First-principles data

tetragonal Nb8Au(101) slab (space group I4/mmm, No. 139), film 12.7 angstroms in thickness by r2SCAN → density of states within about 0.2 eV of the Fermi level 0.959 states/eV per atom
rhombohedral Ti4CuAl3(11-20) slab (space group R3m, No. 160), film 7.1 angstroms in thickness by optB88-vdW → density of states within about 0.2 eV of the Fermi level 1.030 states/eV per atom
rhombohedral Sn2Te2Se (space group R-3m, No. 166) by r2SCAN+rVV10 → density of states within about 0.2 eV of the Fermi level 0.420 states/eV per atom
orthorhombic HfZn2Ga2(110) slab (space group Cmcm, No. 63), film 7.6 angstroms in thickness by r2SCAN (remark: doubtful) → density of states within about 0.2 eV of the Fermi level 0.295 states/eV per atom
ZrTi2V2N5 (space group I4/mmm), (110) surface, 8.5 Å film by PBEsol → density of states within about 0.2 eV of the Fermi level 0.596 states/eV per atom
IrGa2O6 (space group Pnnm), (001) surface, 12.5 Å film by PBEsol → density of states within about 0.2 eV of the Fermi level 0.515 states/eV per atom
orthorhombic Ag3Sn(100) slab (space group Imm2, No. 44), film 7.8 angstroms in thickness by LDA → density of states within about 0.2 eV of the Fermi level 0.344 states/eV per atom
monoclinic Zr2TiSnTe8 (space group P2/m, No. 10), 2D slab, 2 layers thick by HSE06+D3(BJ) → density of states within about 0.2 eV of the Fermi level 0.206 states/eV per atom